When the reaction Ru(tmm)(CO)3 → Ru(tmm)(CO)2* + CO (Ru(tmm)(CO)3 = tricarbonyl(trimethylenemethane)ruthenium) at a full inhibitor layer of butyltrihydroxysilane (bound by Si(nBu)(OH)3 → SiC4H11O3* + H*; 2.8 per nm²), less one molecule per cell, on methylated amorphous SiO2 (a model of SiOCH), with 2.8 Si-CH3 and 1.4 OH per nm² (1.45 nm² cell, gas at 10 Pa) is calculated with transition-state theory on r²SCAN+rVV10 (remark: not checked against measurements; from a constrained structure, not a true saddle; one patch of a glass that a learned potential made; the slab may have a lower form; with estimated vibrations), the log10 of the prefactor of the reaction from the adsorbed state in s⁻¹ (250 °C) is 13.1 and the log10 of the rate constant of the reaction from the adsorbed state in s⁻¹ (250 °C) is -7.2.